Calculated properties

binary-encounter-Bethe (BEB) theory on G0W0 levels//ωB97X-D3(BJ) gives gaseous SiPh(OMe)2 (name: dimethoxo(phenyl)silicon) (remark: not checked against measurements) an electron energy at the peak of the ionization cross section of 74 eV.

binary-encounter-Bethe (BEB) theory on G0W0 levels//ωB97X-D3(BJ) predicts that gaseous Ge(OMe)3 (name: trimethoxogermanium) (remark: not checked against measurements) has an electron energy at the peak of the ionization cross section of 80 eV.

binary-encounter-Bethe (BEB) theory on G0W0 levels//ωB97X-D3(BJ) gives gaseous Ge(SiH3)3 (name: tris(silyl)germanium) (remark: not checked against measurements) an electron energy at the peak of the ionization cross section of 55 eV.

binary-encounter-Bethe (BEB) theory on G0W0 levels//ωB97X-D3(BJ) gives gaseous TeMePh (name: methyl(phenyl)tellurium) (remark: not checked against measurements) an electron energy at the peak of the ionization cross section of 65 eV.

binary-encounter-Bethe (BEB) theory on G0W0 levels//ωB97X-D3(BJ) gives gaseous SnMe3(OPh) (name: trimethyl(phenoxo)tin) (remark: not checked against measurements) an electron energy at the peak of the ionization cross section of 71 eV.

binary-encounter-Bethe (BEB) theory on G0W0 levels//ωB97X-D3(BJ) predicts that gaseous AsH2(CF3) (name: (trifluoromethyl)arsine) (remark: not checked against measurements) has an electron energy at the peak of the ionization cross section of 92 eV.

binary-encounter-Bethe (BEB) theory on G0W0 levels//ωB97X-D3(BJ) gives gaseous SiCl2(OSiH3) (name: dichloro(siloxo)silicon) (remark: not checked against measurements) an electron energy at the peak of the ionization cross section of 70 eV.

binary-encounter-Bethe (BEB) theory on G0W0 levels//ωB97X-D3(BJ) gives gaseous Ga(NH2)(NHtBu)2 (name: amidobis(tert-butylamido)gallium) (remark: not checked against measurements) an electron energy at the peak of the ionization cross section of 74 eV.

binary-encounter-Bethe (BEB) theory on G0W0 levels//ωB97X-D3(BJ) gives gaseous Pb(OH)4 (name: tetrahydroxolead) (remark: not checked against measurements; too low, as an outer core shell is left out) an electron energy at the peak of the ionization cross section of 87 eV.

binary-encounter-Bethe (BEB) theory on G0W0 levels//ωB97X-D3(BJ) gives gaseous Al(vinyl)Cl (name: chloro(vinyl)aluminium) (remark: not checked against measurements) an electron energy at the peak of the ionization cross section of 64 eV.

binary-encounter-Bethe (BEB) theory on G0W0 levels//ωB97X-D3(BJ) predicts that gaseous InMe(NH2)2 (name: diamido(methyl)indium) (remark: not checked against measurements) has an electron energy at the peak of the ionization cross section of 76 eV.

binary-encounter-Bethe (BEB) theory on G0W0 levels//ωB97X-D3(BJ) gives gaseous InCl2(OtBu) (name: (tert-butoxo)dichloroindium) (remark: not checked against measurements) an electron energy at the peak of the ionization cross section of 76 eV.

binary-encounter-Bethe (BEB) theory on G0W0 levels//ωB97X-D3(BJ) gives gaseous Ge(vinyl)3 (name: trivinylgermanium) (remark: not checked against measurements) an electron energy at the peak of the ionization cross section of 66 eV.

binary-encounter-Bethe (BEB) theory on G0W0 levels//ωB97X-D3(BJ) gives gaseous SeHMe (name: hydrido(methyl)selenium) (remark: not checked against measurements) an electron energy at the peak of the ionization cross section of 62 eV.

binary-encounter-Bethe (BEB) theory on G0W0 levels//ωB97X-D3(BJ) predicts that gaseous AlMe2(PH3) (name: dimethyl(phosphine)aluminium) (remark: not checked against measurements) has an electron energy at the peak of the ionization cross section of 60 eV.

binary-encounter-Bethe (BEB) theory on G0W0 levels//ωB97X-D3(BJ) gives gaseous GeH2(OH)2 (name: dihydroxygermane) (remark: not checked against measurements) an electron energy at the peak of the ionization cross section of 82 eV.

binary-encounter-Bethe (BEB) theory on G0W0 levels//ωB97X-D3(BJ) gives gaseous GaHF (name: fluorohydridogallium) (remark: not checked against measurements) an electron energy at the peak of the ionization cross section of 93 eV.

binary-encounter-Bethe (BEB) theory on G0W0 levels//ωB97X-D3(BJ) predicts that gaseous SiCl2(SH) (name: dichloro(sulfanyl)silicon) (remark: not checked against measurements) has an electron energy at the peak of the ionization cross section of 64 eV.

binary-encounter-Bethe (BEB) theory on G0W0 levels//ωB97X-D3(BJ) gives gaseous SbBr2(NH2) (name: amidodibromoantimony) (remark: not checked against measurements) an electron energy at the peak of the ionization cross section of 61 eV.

binary-encounter-Bethe (BEB) theory on G0W0 levels//ωB97X-D3(BJ) gives gaseous SeH(tBu) (name: (tert-butyl)hydridoselenium) (remark: not checked against measurements) an electron energy at the peak of the ionization cross section of 67 eV.

binary-encounter-Bethe (BEB) theory on G0W0 levels//ωB97X-D3(BJ) gives gaseous ZnEt2(NHMe2) (name: (dimethylamine)diethylzinc) (remark: not checked against measurements) an electron energy at the peak of the ionization cross section of 77 eV.

binary-encounter-Bethe (BEB) theory on G0W0 levels//ωB97X-D3(BJ) gives gaseous SnMe3(OiPr) (name: isopropoxotrimethyltin) (remark: not checked against measurements) an electron energy at the peak of the ionization cross section of 72 eV.

binary-encounter-Bethe (BEB) theory on G0W0 levels//ωB97X-D3(BJ) gives gaseous nBuNH2 (name: butylamine) (remark: not checked against measurements) an electron energy at the peak of the ionization cross section of 74 eV.

binary-encounter-Bethe (BEB) theory on G0W0 levels//ωB97X-D3(BJ) gives gaseous GeI2 (name: diiodogermylene) (remark: not checked against measurements) an electron energy at the peak of the ionization cross section of 50 eV.

binary-encounter-Bethe (BEB) theory on G0W0 levels//ωB97X-D3(BJ) predicts that gaseous Zn(dmae)2 (name: bis(2-dimethylaminoethoxo)zinc) (remark: not checked against measurements) has an electron energy at the peak of the ionization cross section of 84 eV.

binary-encounter-Bethe (BEB) theory on G0W0 levels//ωB97X-D3(BJ) predicts that gaseous SO2 (name: sulfur dioxide) (remark: not checked against measurements) has an electron energy at the peak of the ionization cross section of 93 eV.

binary-encounter-Bethe (BEB) theory on G0W0 levels//ωB97X-D3(BJ) gives gaseous TeO(OH)2 (name: dihydroxooxotellurium) (remark: not checked against measurements) an electron energy at the peak of the ionization cross section of 84 eV.

binary-encounter-Bethe (BEB) theory on G0W0 levels//ωB97X-D3(BJ) predicts that gaseous GeMe2(SiH3) (name: dimethyl(silyl)germanium) (remark: not checked against measurements) has an electron energy at the peak of the ionization cross section of 60 eV.

binary-encounter-Bethe (BEB) theory on G0W0 levels//ωB97X-D3(BJ) gives gaseous hmds (name: bis(trimethylsilyl)aminyl radical) (remark: not checked against measurements) an electron energy at the peak of the ionization cross section of 70 eV.

binary-encounter-Bethe (BEB) theory on G0W0 levels//ωB97X-D3(BJ) predicts that gaseous Si5H12 (name: neopentasilane) (remark: not checked against measurements) has an electron energy at the peak of the ionization cross section of 56 eV.

binary-encounter-Bethe (BEB) theory on G0W0 levels//ωB97X-D3(BJ) gives gaseous SbH2(tBu) (name: (tert-butyl)dihydridoantimony) (remark: not checked against measurements) an electron energy at the peak of the ionization cross section of 65 eV.

binary-encounter-Bethe (BEB) theory on G0W0 levels//ωB97X-D3(BJ) predicts that gaseous SiH2FBr (name: bromofluorosilane) (remark: not checked against measurements) has an electron energy at the peak of the ionization cross section of 72 eV.